DFT-r2SCAN run on ML NbOCl2 (structure type: NbOI2), with -2% biaxial strain applied, after relaxing an initially polar structure (remark: the same calculation in r2SCAN+rVV10 missed its lab check) finished: metal-site polar displacement along the M–O chains = 0.047 Å